Computed values

crystal & case & method & remark & result \\
\hline
diamond (carbon) & complex of a substitutional B impurity and a substitutional S impurity, charge 0, spin 1/2, about Cs symmetry, nucleus: C with 3 C at 1.51 to 1.54 Å and 1 S at 1.76 Å, 1.76 Å from the atom with the most spin & PBEsol on HSE06 geometries & - & ¹³C Fermi contact term a 108 MHz; axial component b of the carbon-13 hyperfine tensor (A∥ = a + 2b) 5.29 MHz; local spin population from Voronoi analysis 0.053 electrons \\
gaseous SiH2(OMe) & name: dihydrido(methoxo)silicon & binary-encounter-Bethe (BEB) theory on Hartree-Fock orbitals with an ωB97M-V threshold & this method missed its lab check & peak value of the total electron ionisation cross-section Q_ion 8.08 Å² \\